First-principles data

[PBE0-D3(BJ) on r2SCAN+rVV10 geometries] a-SiO2 with a low mass density, one HF molecule (remark: not checked against measurements; the glass is a bond-switching model; in some cells one of the path's saddles is unconfirmed, so the barrier may be too low, or a lower path may be missing): median Ea for permeation (highest transition state on the easiest route through the glass vs. the free gas, n = 5 cells) = -0.17 eV, median diffusion activation energy ED (5 cells, maximum along the most favourable pathway through the glass, measured from the most stable site) = 0.24 eV